{"compound": "tetragonal NiPdP", "space_group": "P4/nmm", "method": "r²SCAN", "field gradient Vzz (Ni) [×10²¹ V/m²]": 0.42, "field gradient's asymmetry (Ni)": 0.00, "quadrupole coupling size (Ni) [MHz]": 1.66, "highest NQR line (Ni) [MHz]": 0.831, "field gradient Vzz (P) [×10²¹ V/m²]": -2.08, "field gradient's asymmetry (P)": 0.00}
{"compound": "GeIrS3", "space_group": "P21/m", "method": "r2SCAN+rVV10", "energy of formation [eV per atom]": -0.39}
{"compound": "orthorhombic VFeNiRu", "space_group": "Pmmm", "method": "r²SCAN", "magnetisation [T]": 0.58, "spin polarisation at Fermi level [%]": -51}
{"compound": "BaMg2Zn", "space_group": "Cmcm", "method": "r²SCAN", "nearest neighbours (Mg–Zn) [Å]": 2.81, "nearest neighbours (Ba–Zn) [Å]": 3.43}
{"compound": "hexagonal La3TiBi5", "space_group": "P6_3/mcm", "method": "r2SCAN+rVV10", "remark": "metallic, and in good metals electrons carry most of the heat", "bulk over shear modulus": 1.87, "longitudinal sound speed [km/s]": 3.30, "transverse sound speed [km/s]": 1.84, "mean sound speed [km/s]": 2.05, "Debye temperature [K]": 198, "minimum lattice thermal conductivity [W/(m K)]": 0.41}
{"compound": "rhombohedral BiCuF6", "space_group": "R-3", "method": "r²SCAN", "bulk over shear modulus": 0.87, "longitudinal sound speed [km/s]": 2.83, "transverse sound speed [km/s]": 1.91, "mean sound speed [km/s]": 2.08, "Debye temperature [K]": 255, "minimum lattice thermal conductivity [W/(m K)]": 0.63}
{"compound": "cubic SrFeGa3", "space_group": "Pm-3m", "method": "r²SCAN", "states at the Fermi level [per eV per atom]": 0.45}
{"compound": "monoclinic CoInTiTe3", "space_group": "P2_1/m", "method": "r2SCAN+rVV10", "nearest neighbours (Co–Te) [Å]": 2.57, "nearest neighbours (Ti–Te) [Å]": 2.69, "nearest neighbours (In–Te) [Å]": 3.16}